Calculated properties

Mg$_{2}$AsN$_{3}$ (space group Cmc2$_{1}$, orthorhombic), silicon-on-arsenic substitution (Si$_{As}$)
functional: r²SCAN with HSE06 band edges
remark: further charges may be stable
zero-phonon line energy E$_{ZPL}$ for capture of an electron by the defect with charge 0: 2.90 eV
relaxation energy for electron capture in charge state 0: 0.65 eV
average phonon energy for electron capture in charge state 0: 72 meV
Huang–Rhys factor S (lower bound, electron capture, q = 0): 9.0
configuration-coordinate crossing-point barrier for electron capture by the 0 charge state: 1.95 eV
peak photon energy emitted if electron capture by the 0 charge state is radiative: 2.25 eV

GeSi$_{3}$O$_{8}$ (space group P3$_{2}$21, trigonal), aluminum-on-silicon substitution (Al$_{Si}$), 6c site (0.23, 0.5, 0.68)
functional: r²SCAN with HSE06 band edges
remark: further charges may be stable
zero-phonon line energy E$_{ZPL}$ for capture of an electron by the defect with charge 0: 4.54 eV
relaxation energy for electron capture in charge state 0: 1.41 eV
average phonon energy for electron capture in charge state 0: 87 meV
Huang–Rhys factor S (lower bound, electron capture, q = 0): 16.1
configuration-coordinate crossing-point barrier for electron capture by the 0 charge state: 1.75 eV
peak photon energy emitted if electron capture by the 0 charge state is radiative: 3.13 eV